First-principles data

bare, unpassivated amorphous InGaZnO4, C atom (in CH3; bonded to 3 H, and to In of the surface) of reacted (3-dimethylaminopropyl)dimethylindium (split into C6H15InN (on O) and CH3 (on In)), coverage 0.86 × 10¹⁴ cm⁻² | r2SCAN ΔSCF on r2SCAN+rVV10 geometries (remark: not checked against measurements; one small patch, and a learned potential made the glass; other products may be lower) | core-level C 1s binding-energy shift (relative to C bonded to 3 H and In in gaseous InMe2(dmp)) 0.78 eV | initial-state part of the C 1s shift (relative to C bonded to 3 H and In in gaseous InMe2(dmp)) 1.88 eV | final-state (screening) part of the C 1s shift (relative to C bonded to 3 H and In in gaseous InMe2(dmp)) -1.10 eV
Si(001) with an overlayer of HfO2, O atom (bonded to 2 Si at 1.62 to 1.70 Å with an angle of 165°; 1.7 Å from the defect's centre; 0.1 Å into the Si from the interface) at a Si dangling bond (backed by two Si and one O) (charge -1; 0.3 Å into the Si from the interface) in a stack | HSE (remark: one small model of the interface) | intrinsic-atomic-orbital (IAO) charge of O (ground state) -0.91 e
amorphous oxide with a metal composition of In:Ga:Zn = 2:2:1, random atom, no defects | HSE06 ΔSCF on r2SCAN geometries (remark: not checked against measurements; a learned potential made the glass) | core-level O 1s binding-energy shift (relative to its element's mean in the defect-free film, mean over the 4 sites where it's bonded to 3 In and 1 Ga) 0.25 eV | core-level O 1s binding-energy shift (relative to its element's mean in the defect-free film, mean over the 6 sites where it's bonded to 3 In and 1 Zn) -0.02 eV | core-level O 1s binding-energy shift (relative to its element's mean in the defect-free film, mean over the 13 sites where it's bonded to 1 In and 2 Ga) 0.37 eV | core-level O 1s binding-energy shift (relative to its element's mean in the defect-free film, mean over the 3 sites where it's bonded to 1 In, 2 Ga and 1 Zn) 0.43 eV | core-level O 1s binding-energy shift (relative to its element's mean in the defect-free film, mean over the 8 sites where it's bonded to 1 In, 1 Ga and 1 Zn) -0.36 eV | core-level O 1s binding-energy shift (relative to its element's mean in the defect-free film, mean over the 3 sites where it's bonded to 1 In, 1 Ga and 2 Zn) 0.62 eV
gas-phase dissociative electron attachment e⁻ + SbH2(tBu) → SbH(tBu)⁻ + H | CCSD(T)//ωB97X-D3(BJ) (remark: not checked against measurements) | thermochemical threshold energy at 0 K 1.53 eV
HfO2, tetragonal, S.G. P42/nmc, 6.25% of cation sites occupied by Ti, coherent with the (111) plane of the polar phase at +3% biaxial strain, in its own most stable orientation, one SQS supercell (Hf30Ti2O64) | r²SCAN (remark: the same calculation in r2SCAN+rVV10 missed its lab check; the tetragonal cell is distorted, and is tetragonal only on average) | mean static permittivity (at fixed strain) 34.4 | static permittivity normal to the film (at fixed strain, with its fourfold axis at about 55° to the film's normal) 26.4 | lowest principal static permittivity (at fixed strain) 18.6 | middle principal static permittivity (at fixed strain) 31.8 | highest principal static permittivity (at fixed strain) 52.9
the gas-phase ion-pair formation e⁻ + MoCl4(OiPr) → MoCl4⁻ + OiPr⁺ (rearranged) + e⁻ | PBE0-D3(BJ)//ωB97X-D3(BJ) (remark: not checked against measurements) | thermochemical threshold energy at 0 K 5.28 eV
Si0.5Ge0.5(100)-(2×1), with one Cl on each dimer atom, etch step (*Si)2GeCl2 + Cl2(g) → (*Si)GeCl3 + *SiCl (Cl2 breaking the Ge-Si back bond; once the site has reacted with 1 Cl2), starting geometry around one Ge atom: Ge-Cl bonds of 2.14 and 2.24 Å, Ge-Si bonds of 2.37 and 2.46 Å, in a cell of 1.22 nm² | HSE06-D3(BJ)//r2SCAN+rVV10 with a ωB97M-V cluster correction (remark: r2SCAN+rVV10 missed its lab check on barriers; a lower path may exist; includes the strain of a crowded layer; one random arrangement of the alloy) | activation barrier (from the adsorbed state) 0.98 eV | transition-state energy (relative to the separated reactants) 0.75 eV | reverse barrier 3.26 eV | overall barrier (largest rise from any state to a later one) 0.98 eV
the aqueous cleavage of the Si-N bond of Si(NHSiH3)(OSiH3)(OH)-NHSiH3 (a cluster model of silicon oxynitride) by HF2⁻, 3 further explicit waters, etchant at 1 mol/L, associative path | B3LYP-D4/C-PCM (remark: this method missed its lab check; ωB97M-V's Si-N barriers are far below those from measured etch rates) | Gibbs energy rise at 25 °C (between the two points that set ωB97M-V's barrier) 53.0 kJ/mol
freestanding (110)-oriented monoclinic Hf0.5Zr0.5O2 (P21/c) thin film with a thickness of 8 cation layers, alternating Hf/Zr layers, coverage of 2 H2O per 38 Å² surface cell on each side | one-shot HSE06 on r2SCAN+rVV10 orbitals and geometries (remark: not checked against measurements; sensitive to the arrangement of H) | change in ionisation energy from the bare film (from the bulk band edge, mean of both faces) -0.32 eV
H* + Ti(C2H5)I3* → C2H6* + TiI3* on Al-terminated Al3Ti(110) | RPBE//rev-vdW-DF2 (remark: this method puts whole depositions too far uphill) | reaction energy (each species adsorbed separately) -1.02 eV
adsorbate-free Mo(110), F atom (bonded to Hf) of intact adsorbed HfF4, coverage 0.89 × 10¹⁴ cm⁻² | PBEsol ΔSCF on r2SCAN+rVV10 geometries (remark: not checked against measurements) | core-level F 1s binding-energy shift (relative to F bonded to Hf in gaseous HfF4, after adding the adsorbate-free surface's work function) -3.24 eV
wurtzite ZnS with Ca on 16.7% of the cation sites, stress-free, one quasi-random Zn40Ca8S48 cell | r2SCAN+rVV10 (remark: not checked against measurements) | longitudinal sound speed along c at open circuit 4.95 km/s
Si(110) surface with all other surface sites capped by H, reaction SnCl4(g) → SnCl3* + Cl* (dissociative adsorption) at two bonded surface atoms (bare Si and bare Si), slab model with a 1.25 nm² lateral cell | RPBE//r2SCAN+rVV10 (remark: not checked against measurements) | reaction energy (from the separated reactants to the product) -1.89 eV
wurtzite AlN co-doped with Mg (25% of cation sites) and Si (25% of cation sites), zero stress, one Al24Mg12Si12N48 special quasirandom structure (SQS) | HSE06 on r2SCAN+rVV10 geometries (remark: this method missed its lab check) | computed band gap (counting any defect levels) 4.17 eV
CH3CNHCH3(a) → CH3CNHCH2(a) + H(a) on the Rh(111) facet | rev-vdW-DF2 (remark: this method missed its lab check) | activation barrier from the adsorbed reactant 0.84 eV
B20 CoSi [P213], W on Co's site | r²SCAN (remark: not checked against measurements) | lowest principal value of the elastic dipole (positive if it expands the crystal) 17.4 eV | middle principal value of the elastic dipole (positive if it expands the crystal) 17.4 eV | highest principal value of the elastic dipole (positive if it expands the crystal) 19.5 eV